Q: What does transition-state theory on r2SCAN+rVV10 give for RuO4 adsorbed on a-HfO$_2$ (6.7 OH/nm²) (surface cell area 1.19 nm²) (remark: not checked against measurements; a structure isn't fully relaxed; one patch of a glass that a learned potential made)?
A: The activation energy for molecular desorption from the Arrhenius equation at 250 °C is 0.80 eV, the log10 of the prefactor of molecular desorption in s⁻¹ at 250 °C is 15.8, the log10 of the rate constant for non-dissociative desorption in s⁻¹ at 150 °C is 6.2, the log10 of the rate constant for non-dissociative desorption in s⁻¹ at 250 °C is 8.1, the log10 of the rate constant for non-dissociative desorption in s⁻¹ at 350 °C is 9.3 and the log10 of the rate constant for non-dissociative desorption in s⁻¹ at 450 °C is 10.2.

Q: What does transition-state theory on rev-vdW-DF2//r2SCAN+rVV10 give for H2O adsorbed on a full inhibitor layer of butylphosphonic acid (bound by BuPO3H2 + OH* → PC4H10O3* + H2O; 3.4 per nm²) on a-TiO$_2$ (4.1 OH/nm²) (surface cell area 1.46 nm²) (remark: r2SCAN+rVV10 missed its lab check on layers' densities and losses; one patch of a glass that a learned potential made)?
A: The activation energy for molecular desorption from the Arrhenius equation at 250 °C is 0.55 eV, the log10 of the rate constant for non-dissociative desorption in s⁻¹ at 150 °C is 9.5, the log10 of the rate constant for non-dissociative desorption in s⁻¹ at 250 °C is 10.7, the log10 of the rate constant for non-dissociative desorption in s⁻¹ at 350 °C is 11.5 and the log10 of the rate constant for non-dissociative desorption in s⁻¹ at 450 °C is 12.1.

Q: What does transition-state theory on ωB97M-V//r2SCAN+rVV10 give for Mo(CO)6 adsorbed on a full inhibitor layer of iodoethane (bound by EtI + H* → C2H5* + HI; 4.5 per nm²) on a-Al$_2$O$_3$ (7.2 OH/nm²) (surface cell area 1.11 nm²) (remark: not checked against measurements; one patch of a glass that a learned potential made; the slab has a lower form; with estimated vibrations)?
A: The activation energy for molecular desorption from the Arrhenius equation at 250 °C is 0.56 eV, the log10 of the rate constant for non-dissociative desorption in s⁻¹ at 150 °C is 9.7, the log10 of the rate constant for non-dissociative desorption in s⁻¹ at 250 °C is 11.0 and the log10 of the rate constant for non-dissociative desorption in s⁻¹ at 350 °C is 11.8.

Task: estimate the transition-state theory on optB88-vdW//r2SCAN+rVV10 result for MoCl5 adsorbed on a full inhibitor layer of isopropanol (bound by iPrOH → C3H7O* + ½ H2; 4.0 per nm²), less one molecule per cell, on clean W(110) (surface cell area 1.48 nm²) (remark: not checked against measurements; its electronic state is in doubt; with estimated vibrations).
Answer: activation energy for molecular desorption from the Arrhenius equation at 400 °C 4.47 eV, log10 of the rate constant for non-dissociative desorption in s⁻¹ at 250 °C -24.4, log10 of the rate constant for non-dissociative desorption in s⁻¹ at 400 °C -14.8 and log10 of the rate constant for non-dissociative desorption in s⁻¹ at 550 °C -8.7